Simulation summary

## reaction of Al(C2H5)2(CH3O) with CH3OH to form Al(C2H5)(CH3O)2 and C2H6 in the gas phase
PBE0-D3(BJ)//ωB97X-D3(BJ) results
ΔH_rxn at 298 K: -141.0 kJ mol⁻¹